Computed values

According to DD-PBE0 on HSE06 geometries, a complex of H at an interstitial site and a Ti atom occupying a Si lattice site in 4H-SiC (4H polytype, charge 0, spin 1/2, on the quasi-cubic site of Si, about Cs symmetry, nucleus: Si with 4 C at 1.83 to 1.90 Å, 3.16 Å from the atom with the most spin, mean of 2 alike) (remark: this charge is never the stable one; the isotropic part lacks core polarization) has an isotropic part of the ²⁹Si hyperfine tensor of -11.1 MHz and an anisotropic HF interaction constant b for ²⁹Si (defined by A∥ = a + 2b) of -0.81 MHz.